First-principles data

r2SCAN run on ScRuIrIn (Pmmm), 193Ir Mössbauer spectrum finished: isomer shift against Ir metal (Ir) = -0.29 mm/s
r²SCAN+rVV10 run on RbAg₃Br₄ (I4̄2m, tetragonal) finished: electron density of states mass = 0.27 m_e, effective density of conduction states at 300 K = 3.6e+18 per cm³, distance to the next conduction band = 2.62 eV, hole mass = 1.0 m_e, hole density of states mass = 1.3 m_e, effective density of valence states at 300 K = 3.9e+19 per cm³
r2SCAN run on CaIn₄Ga₂ (Cmmm, orthorhombic) finished: states at the Fermi level = 0.44 per eV per atom
r2SCAN run on Pd8In2S (P4/mmm) finished: interband ε2 (0.5 eV) = 38, interband ε2 (0.75 eV) = 69, interband ε2 (1 eV) = 61, interband ε2 (1.25 eV) = 45, interband ε2 (1.5 eV) = 35, interband ε2 (2 eV) = 23
r²SCAN+rVV10 run on KHICl (Pm, monoclinic) finished: hole density of states mass = 6.1 m_e, effective density of valence states at 300 K = 3.8e+20 per cm³, distance to the next valence band = 0.12 eV
r2SCAN run on MgCo₂NiC (P4/mmm, tetragonal) finished: volume = 11 Å³ per atom
r2SCAN run on Y₅Rh₂Te (I4/mcm, tetragonal) finished: wavelength (dip in reflectance) = 400 nm, reflectance (dip in reflectance) = 42 %
r2SCAN run on Y₂Ag₅Zn₅ (Pmmm, orthorhombic) finished: volume = 18 Å³ per atom